Compound & Symmetry & Theory & Remark & Result \\
\hline
AlSnSe & R-3m, #166 & r²SCAN+SOC & The undoped crystal's own electrons and holes change the coefficient by 10 μV/K or more up to 10²⁰ per cm³ at 300 K, up to 10²⁰ at 600 K and up to 10²¹ at 900 K, and the second set's often at heavier doping and lower temperature too. Those values, of which some even have their sign reversed, hang on the overlap, and on giving electrons and holes the same relaxation time. r2SCAN can close a real gap. HSE06 gives these bands no gap & undoped Seebeck coefficient α at 300 K (scattering rate ∝ DOS) 35 μV/K; undoped Seebeck coefficient α at 600 K (scattering rate ∝ DOS) 42 μV/K; undoped Seebeck coefficient α at 900 K (scattering rate ∝ DOS) 46 μV/K \\
SrZrN2 & R-3m, #166 & HSE06+SOC & - & undoped Seebeck coefficient α at 600 K (scattering rate ∝ DOS) -378 μV/K; undoped Seebeck coefficient α at 900 K (scattering rate ∝ DOS) -365 μV/K \\
PtSiSb & Pbca, #61 & r²SCAN+SOC & The undoped crystal's own electrons and holes change the coefficient by 10 μV/K or more up to 10¹⁸ per cm³ at 300 K, up to 10¹⁹ at 600 K and up to 10²⁰ at 900 K, and the second set's often at heavier doping and lower temperature too. Those values hang on the gap, and on giving electrons and holes the same relaxation time. HSE06 gives these bands a gap of 0.40 eV & undoped Seebeck coefficient α at 300 K (scattering rate ∝ DOS) 241 μV/K; undoped Seebeck coefficient α at 600 K (scattering rate ∝ DOS) 52 μV/K; undoped Seebeck coefficient α at 900 K (scattering rate ∝ DOS) 7 μV/K \\
BaGa2H2 & P-3m1, #164 & r²SCAN+SOC & The undoped crystal's own electrons and holes change the coefficient by 10 μV/K or more up to 10²⁰ per cm³ at 300 K, up to 10²⁰ at 600 K and up to 10²⁰ at 900 K, and the second set's often at heavier doping and lower temperature too. Those values, of which some even have their sign reversed, hang on the overlap, and on giving electrons and holes the same relaxation time. r2SCAN can close a real gap. HSE06 gives these bands no gap & undoped Seebeck coefficient α at 300 K (scattering rate ∝ DOS) -3 μV/K; undoped Seebeck coefficient α at 600 K (scattering rate ∝ DOS) 0 μV/K; undoped Seebeck coefficient α at 900 K (scattering rate ∝ DOS) -3 μV/K \\
DyAs & Fm-3m & r²SCAN+SOC & The undoped crystal's own electrons and holes change the coefficient by 10 μV/K or more up to 10²⁰ per cm³ at 300 K, up to 10²¹ at 600 K and up to 10²¹ at 900 K, and the second set's often at heavier doping and lower temperature too. Those values, of which some even have their sign reversed, hang on the overlap, and on giving electrons and holes the same relaxation time. r2SCAN can close a real gap. In the DFT code and without spin-orbit coupling, HSE06 gives these bands no gap & undoped Seebeck coefficient α at 300 K (scattering rate ∝ DOS) -6 μV/K; undoped Seebeck coefficient α at 600 K (scattering rate ∝ DOS) -11 μV/K; undoped Seebeck coefficient α at 900 K (scattering rate ∝ DOS) -14 μV/K \\
MgHgSe2 & Pmn2_1, #31 & r²SCAN+SOC & The undoped crystal's own electrons and holes change the coefficient by 10 μV/K or more up to 10¹⁸ per cm³ at 900 K, and the second set's often at heavier doping and lower temperature too. Those values hang on the gap, and on giving electrons and holes the same relaxation time. r2SCAN usually makes a gap too narrow. HSE06 gives these bands a gap of 1.31 eV & undoped Seebeck coefficient α at 600 K (scattering rate ∝ DOS) -718 μV/K; undoped Seebeck coefficient α at 900 K (scattering rate ∝ DOS) -476 μV/K \\
CuAu-type InGaAs2 & - & HSE06+SOC & - & undoped Seebeck coefficient α at 300 K (scattering rate ∝ DOS) -1001 μV/K; undoped Seebeck coefficient α at 600 K (scattering rate ∝ DOS) -495 μV/K; undoped Seebeck coefficient α at 900 K (scattering rate ∝ DOS) -320 μV/K \\
AgSnSeF & P4/nmm, #129 & HSE06+SOC & - & undoped Seebeck coefficient α at 900 K (scattering rate ∝ DOS) -232 μV/K \\
MgCdSn2As4 & I-4, #82 & r²SCAN+SOC & The undoped crystal's own electrons and holes change the coefficient by 10 μV/K or more up to 10¹⁸ per cm³ at 600 K and up to 10¹⁹ at 900 K, and the second set's often at heavier doping and lower temperature too. Those values, of which some even have their sign reversed, hang on the gap, and on giving electrons and holes the same relaxation time. r2SCAN usually makes a gap too narrow. HSE06 gives these bands a gap of 0.80 eV & undoped Seebeck coefficient α at 300 K (scattering rate ∝ DOS) -815 μV/K; undoped Seebeck coefficient α at 600 K (scattering rate ∝ DOS) -389 μV/K; undoped Seebeck coefficient α at 900 K (scattering rate ∝ DOS) -246 μV/K \\
SrAg2Se2 & P-3m1, #164 & HSE06+SOC & - & undoped Seebeck coefficient α at 900 K (scattering rate ∝ DOS) -786 μV/K \\
HfCuGe & I4/mmm & HSE06+SOC & - & undoped Seebeck coefficient α at 300 K (scattering rate ∝ DOS) -6 μV/K; undoped Seebeck coefficient α at 600 K (scattering rate ∝ DOS) -11 μV/K; undoped Seebeck coefficient α at 900 K (scattering rate ∝ DOS) -16 μV/K \\
GeSb4S7 & P2_1/m, #11 & r²SCAN+SOC & The undoped crystal's own electrons and holes change the coefficient by 10 μV/K or more up to 10¹⁸ per cm³ at 900 K, and the second set's often at heavier doping and lower temperature too. Those values hang on the gap, and on giving electrons and holes the same relaxation time. r2SCAN usually makes a gap too narrow. HSE06 gives these bands a gap of 1.58 eV & undoped Seebeck coefficient α at 600 K (scattering rate ∝ DOS) -895 μV/K; undoped Seebeck coefficient α at 900 K (scattering rate ∝ DOS) -613 μV/K \\
Ba4SbPO & I4mm, #107 & HSE06+SOC & - & undoped Seebeck coefficient α at 600 K (scattering rate ∝ DOS) -394 μV/K; undoped Seebeck coefficient α at 900 K (scattering rate ∝ DOS) -342 μV/K \\
NbO2 & P21/c & HSE06+SOC & - & undoped Seebeck coefficient α at 600 K (scattering rate ∝ DOS) -920 μV/K; undoped Seebeck coefficient α at 900 K (scattering rate ∝ DOS) -642 μV/K \\
Cu2InAlSe4 & I-42m & HSE06+SOC & - & undoped Seebeck coefficient α at 600 K (scattering rate ∝ DOS) -956 μV/K; undoped Seebeck coefficient α at 900 K (scattering rate ∝ DOS) -631 μV/K \\
Ti2TlC & P6_3/mmc, #194 & r²SCAN+SOC & The undoped crystal's own electrons and holes change the coefficient by 10 μV/K or more up to 10²¹ per cm³ at 300 K, up to 10²¹ at 600 K and up to 10²¹ at 900 K, and the second set's often at heavier doping and lower temperature too. Those values hang on the overlap, and on giving electrons and holes the same relaxation time. r2SCAN can close a real gap. HSE06 gives these bands no gap & undoped Seebeck coefficient α at 300 K (scattering rate ∝ DOS) 1 μV/K; undoped Seebeck coefficient α at 600 K (scattering rate ∝ DOS) 2 μV/K; undoped Seebeck coefficient α at 900 K (scattering rate ∝ DOS) 7 μV/K \\
DyIr3B2 & P6/mmm, #191 & HSE06 & - & undoped Seebeck coefficient α at 300 K (scattering rate ∝ DOS) -10 μV/K; undoped Seebeck coefficient α at 600 K (scattering rate ∝ DOS) -18 μV/K; undoped Seebeck coefficient α at 900 K (scattering rate ∝ DOS) -22 μV/K \\
InAsSe & Pnma & r²SCAN+SOC & The undoped crystal's own electrons and holes change the coefficient by 10 μV/K or more up to 10¹⁸ per cm³ at 900 K, and the second set's often at heavier doping and lower temperature too. Those values hang on the gap, and on giving electrons and holes the same relaxation time. r2SCAN usually makes a gap too narrow. HSE06 gives these bands a gap of 1.22 eV & undoped Seebeck coefficient α at 600 K (scattering rate ∝ DOS) -772 μV/K; undoped Seebeck coefficient α at 900 K (scattering rate ∝ DOS) -532 μV/K \\
BiIrS & P213 & r²SCAN+SOC & The undoped crystal's own electrons and holes change the coefficient by 10 μV/K or more up to 10¹⁹ per cm³ at 900 K, and the second set's often at heavier doping and lower temperature too. Those values hang on the gap, and on giving electrons and holes the same relaxation time. r2SCAN usually makes a gap too narrow. HSE06 gives these bands a gap of 1.20 eV & undoped Seebeck coefficient α at 600 K (scattering rate ∝ DOS) 168 μV/K; undoped Seebeck coefficient α at 900 K (scattering rate ∝ DOS) 155 μV/K \\
Cu2ZnSnSeS3 & P1, #1 & r²SCAN+SOC & The undoped crystal's own electrons and holes change the coefficient by 10 μV/K or more up to 10¹⁹ per cm³ at 600 K and up to 10¹⁹ at 900 K, and the second set's often at heavier doping and lower temperature too. Those values, of which some even have their sign reversed, hang on the gap, and on giving electrons and holes the same relaxation time. r2SCAN usually makes a gap too narrow. HSE06 gives these bands a gap of 1.16 eV & undoped Seebeck coefficient α at 300 K (scattering rate ∝ DOS) -615 μV/K; undoped Seebeck coefficient α at 600 K (scattering rate ∝ DOS) -290 μV/K; undoped Seebeck coefficient α at 900 K (scattering rate ∝ DOS) -185 μV/K \\
SrCa2BN3 & P4/mmm, #123 & r²SCAN+SOC & The undoped crystal's own electrons and holes change the coefficient by 10 μV/K or more up to 10¹⁹ per cm³ at 600 K and up to 10¹⁹ at 900 K, and the second set's often at heavier doping and lower temperature too. Those values, of which some even have their sign reversed, hang on the gap, and on giving electrons and holes the same relaxation time. r2SCAN usually makes a gap too narrow. HSE06 gives these bands a gap of 0.87 eV & undoped Seebeck coefficient α at 300 K (scattering rate ∝ DOS) -734 μV/K; undoped Seebeck coefficient α at 600 K (scattering rate ∝ DOS) -389 μV/K; undoped Seebeck coefficient α at 900 K (scattering rate ∝ DOS) -271 μV/K \\
PbSnS3 & Pnma, #62 & HSE06+SOC & - & undoped Seebeck coefficient α at 900 K (scattering rate ∝ DOS) 198 μV/K \\
AgSnVO5 & C2/c & r²SCAN+SOC & The undoped crystal's own electrons and holes change the coefficient by 10 μV/K or more up to 10¹⁸ per cm³ at 900 K, and the second set's often at heavier doping and lower temperature too. Those values hang on the gap, and on giving electrons and holes the same relaxation time. r2SCAN usually makes a gap too narrow. HSE06 gives these bands a gap of 2.76 eV; The holes are so heavy that they may hop rather than move in bands, which the calculation assumes & undoped Seebeck coefficient α at 900 K (scattering rate ∝ DOS) -889 μV/K \\
CdInPSe & R3m, #160 & r²SCAN+SOC & The undoped crystal's own electrons and holes change the coefficient by 10 μV/K or more up to 10¹⁸ per cm³ at 900 K, and the second set's often at heavier doping and lower temperature too. Those values hang on the gap, and on giving electrons and holes the same relaxation time. r2SCAN usually makes a gap too narrow. HSE06 gives these bands a gap of 1.29 eV & undoped Seebeck coefficient α at 600 K (scattering rate ∝ DOS) -772 μV/K; undoped Seebeck coefficient α at 900 K (scattering rate ∝ DOS) -504 μV/K \\